formula  symmetry  functional  calculated minimum vertical gap between the valence and conduction bands [eV]  calculated band gap with SOC [eV]
C₃₀H₄₀N₂O₂S₄  P1̄  HSE06  1.58  1.58